crystal	symmetry	case	theory	defect relaxation volume for q = 0 [Å³]	rate of change of formation energy with (001) in-plane biaxial tensile strain at charge 0 [meV/%]	lowest slope of formation energy vs. tensile strain among defect orientations, uniaxial stress along [110], charge 0 [meV/%]	rate of change of the formation energy with uniaxial-stress tensile strain along [110], q = 0, highest value over orientations [meV/%]
carbon	Fd-3m	Al–Al defect pair (Al_C–Al_C), in its lowest form at each charge	r²SCAN	16.6	-834	-550	-272